[RPBE//rev-vdW-DF2] reaction HI* → H* + I* on Ru(0001) precovered with 1.9 (EtCp) per nm², 1.59 nm² of surface per periodic cell (remark: the clean surface's value is doubtful; the clean surface's cell may differ in width): coverage-induced shift of the transition-state energy from its clean-surface value, both relative to the gas phase = 0.75 eV
[rev-vdW-DF2] the reaction SiH2I2* → SiH2I* + I* on Si-terminated tetragonal WSi2(112) precovered with 9.6 CO per nm², 1.24 nm² cell (remark: this method missed its lab check on clean surfaces' barriers; the layer has a lower arrangement that the search missed; the barrier may be too high, as the path starts above the reactants' lowest state; the surface itself rearranges; counts from the reactant's rearranged layer; the top may be too high, as its layer is in a higher form than the reactant's; the search may have missed a lower arrangement of the layer; may include a further rebuilding of the surface; the layer is metastable; only an estimate, as no saddle converged; it binds differently on the clean surface): coverage-induced shift of the transition-state energy from its clean-surface value, both relative to the gas phase = 1.75 eV
[r2SCAN+rVV10//rev-vdW-DF2] the reaction MoO2(acac)2* → MoO2(CH3C(O)CHC(CH2)O)(acac)* + H* on Mo(321) precovered with 16.2 B per nm², 1.67 nm² cell, acac: acetylacetonate (remark: the same calculation in rev-vdW-DF2 missed its lab check on clean surfaces' barriers; the clean surface was searched harder than the layer; it binds differently on the clean surface): coverage-induced shift of the transition-state energy from its clean-surface value, both relative to the gas phase = 3.62 eV
[r2SCAN+rVV10//rev-vdW-DF2] Langmuir–Hinshelwood step RuCl4* + H* → RuCl3* + HCl* on H-precovered (16.7 H per nm²), Al-terminated RuAl(100), 1.07 nm² of surface per periodic cell (remark: the same calculation in rev-vdW-DF2 missed its lab check on clean surfaces' barriers; the barrier may be too high, as the path starts above the reactants' lowest state; the layer rearranges into a higher form than its reference, and a lower one may exist; only an estimate, as no saddle converged; the clean surface's value is doubtful; further bonds break past the saddle): coverage-induced shift of the transition-state energy from its clean-surface value, both relative to the gas phase = 0.75 eV
[rev-vdW-DF2] H loss from SiH2I2* to give SiHI2* and H* on the Si-terminated (110) facet of Mo3Si already carrying 7.4 Br adatoms per nm², 1.35 nm² of surface per periodic cell (remark: this method missed its lab check on clean surfaces' barriers; the layer rearranges into a higher form than its reference, and a lower one may exist; only an estimate, as no saddle converged; it binds differently on the clean surface): coverage-induced shift of the transition-state energy from its clean-surface value, both relative to the gas phase = 2.23 eV
[r2SCAN+rVV10//rev-vdW-DF2] reaction Cu(hfac)(cod)* → Cu(CF3C(O)CC(CF3)O)(cod)* + H* on Al-terminated θ-CuAl2(001) precovered with 1.6 hfac per nm², 1.83 nm² cell, cod: 1,5-cyclooctadiene, hfac: hexafluoroacetylacetonate (remark: the same calculation in rev-vdW-DF2 missed its lab check on clean surfaces' barriers; the surface itself rearranges; the layer rearranges into a higher form than its reference, and a lower one may exist; the clean surface was searched harder than the layer; it binds differently on the clean surface): coverage-induced shift of the transition-state energy from its clean-surface value, both relative to the gas phase = 0.49 eV
[optB88-vdW//rev-vdW-DF2] Cl loss from SiH2Cl2* to give SiH2Cl* and Cl* on the Si-terminated (10-12) facet of NbSi2 already carrying 16.9 Nb adatoms per nm², 1.53 nm² of surface per periodic cell (remark: the same calculation in rev-vdW-DF2 missed its lab check on clean surfaces' barriers; the layer has a lower arrangement that the search missed; the surface itself rearranges; the layer is metastable; the clean surface's value is doubtful; further bonds break past the saddle): coverage-induced shift of the transition-state energy from its clean-surface value, both relative to the gas phase = -2.55 eV
[rev-vdW-DF2] the reaction Co(tmeda)Cl2* → CoCl2* + tmeda* on Si-terminated CoSi2(111) precovered with 8.1 H per nm², 1.49 nm² cell, tmeda: tetramethylethylenediamine (remark: this method missed its lab check on clean surfaces' barriers; the layer has a lower arrangement that the search missed; the clean surface was searched harder than the layer; the clean surface's value is doubtful): coverage-induced shift of the transition-state energy from its clean-surface value, both relative to the gas phase = -0.08 eV
[RPBE//rev-vdW-DF2] reaction SiCl4* → SiCl3* + Cl* on Si-terminated IrSi(011) (axes b < a < c) precovered with 19.1 Ir per nm², 1.57 nm² of surface per periodic cell (remark: it binds differently on the clean surface): coverage-induced shift of the transition-state energy from its clean-surface value, both relative to the gas phase = -0.55 eV
[rev-vdW-DF2] the reaction Rh(acac)(cod)* → Rh(CH3C(O)CHC(CH2)O)(cod)* + H* on Rh(211) precovered with 7.9 O per nm², 1.78 nm² cell, acac: acetylacetonate, cod: 1,5-cyclooctadiene (remark: this method missed its lab check on clean surfaces' barriers; the clean surface was searched harder than the layer; it binds differently on the clean surface): coverage-induced shift of the transition-state energy from its clean-surface value, both relative to the gas phase = 2.86 eV
[rev-vdW-DF2] reaction ScCp2Cl* → ScCp2* + Cl* on Al/Sc-terminated Al3Sc(111) precovered with 10.3 Sc per nm², 2.03 nm² of surface per periodic cell (remark: this method missed its lab check on clean surfaces' barriers; the program warned about an electronic state; it binds differently on the clean surface): coverage-induced shift of the transition-state energy from its clean-surface value, both relative to the gas phase = -2.01 eV
[optB88-vdW//rev-vdW-DF2] reaction Ir(MeCp)(chd)* → Ir(chd)* + (MeCp)* on Ir(111) precovered with 5.6 NH per nm², 1.61 nm² cell, chd: 1,3-cyclohexadiene (remark: the same calculation in rev-vdW-DF2 missed its lab check on clean surfaces' barriers; the layer has a lower arrangement that the search missed; the search may have missed a lower arrangement of the layer; the clean surface's value is doubtful; DFT didn't follow the whole path; it binds differently on the clean surface): coverage-induced shift of the transition-state energy from its clean-surface value, both relative to the gas phase = 1.46 eV